| formula | case | method | remark | result |
|---|---|---|---|---|
| I adlayer on the Pt(111) surface | 1.29 nm² cell | harmonic free energies on RPBE//rev-vdW-DF2 | rough, and ignores reactions | equilibrium adsorbate coverage at 200 °C, p(I2) = 10 Pa 4.7 per nm²; equilibrium adsorbate coverage at 300 °C, p(I2) = 10 Pa 3.1 per nm²; equilibrium adsorbate coverage at 400 °C, p(I2) = 10 Pa 3.1 per nm² |
| atomic H adlayer on Si/Ti-terminated Ti5Si3(0001) | 1.44 nm² cell | harmonic free energies on r²SCAN+rVV10//rev-vdW-DF2 | not checked against measurements; rough, and ignores reactions | equilibrium adsorbate coverage at 200 °C, p(H2) = 10 Pa 4.2 per nm²; equilibrium adsorbate coverage at 300 °C, p(H2) = 10 Pa 4.2 per nm²; equilibrium adsorbate coverage at 400 °C, p(H2) = 10 Pa 2.1 per nm² |
| an adlayer of atomic O on Hf/N-terminated HfN(100) | 1.03 nm² cell | harmonic free energies on rev-vdW-DF2 | not checked against measurements; rough, and ignores reactions; a lower bound, as no denser layer was counted | equilibrium adsorbate coverage at 200 °C, p(O2) = 10 Pa 6.8 per nm²; equilibrium adsorbate coverage at 300 °C, p(O2) = 10 Pa 6.8 per nm²; equilibrium adsorbate coverage at 400 °C, p(O2) = 10 Pa 6.8 per nm² |
| NH3 adlayer on Si-terminated NiSi2(111) | 1.15 nm² cell | harmonic free energies on rev-vdW-DF2 | not checked against measurements; rough, and ignores reactions | equilibrium adsorbate coverage at 200 °C, p(NH3) = 10 Pa 0.0 per nm²; equilibrium adsorbate coverage at 300 °C, p(NH3) = 10 Pa 0.0 per nm²; equilibrium adsorbate coverage at 400 °C, p(NH3) = 10 Pa 0.0 per nm² |
| Zn adlayer on the Co(0001) surface | 0.85 nm² cell | harmonic free energies on rev-vdW-DF2 | not checked against measurements; rough, and ignores reactions | equilibrium coverage (400 °C, under 10 Pa of Zn) 14.1 per nm² |
| NH3 adlayer on Al-terminated Al3Ti(110) | 1.4 nm² cell | harmonic free energies on RPBE//rev-vdW-DF2 | not checked against measurements; rough, and ignores reactions | equilibrium adsorbate coverage at 200 °C, p(NH3) = 10 Pa 0.0 per nm²; equilibrium adsorbate coverage at 300 °C, p(NH3) = 10 Pa 0.0 per nm²; equilibrium adsorbate coverage at 400 °C, p(NH3) = 10 Pa 0.0 per nm² |
| an adlayer of atomic N on Al-terminated NiAl(100) | 1.0 nm² cell | harmonic free energies on rev-vdW-DF2 | not checked against measurements; rough, and ignores reactions; a lower bound, as no denser layer was counted | equilibrium adsorbate coverage at 200 °C, p(N2) = 10 Pa 12.1 per nm²; equilibrium adsorbate coverage at 300 °C, p(N2) = 10 Pa 12.1 per nm²; equilibrium adsorbate coverage at 400 °C, p(N2) = 10 Pa 12.1 per nm² |
| layer of NH3 adsorbed on the scandium/silicon-terminated (010) facet of ScSi (indexed with c < a < b) | 1.16 nm² cell | harmonic free energies on rev-vdW-DF2 | not checked against measurements; rough, and ignores reactions | equilibrium adsorbate coverage at 200 °C, p(NH3) = 10 Pa 0.0 per nm²; equilibrium adsorbate coverage at 300 °C, p(NH3) = 10 Pa 0.0 per nm²; equilibrium adsorbate coverage at 400 °C, p(NH3) = 10 Pa 0.0 per nm² |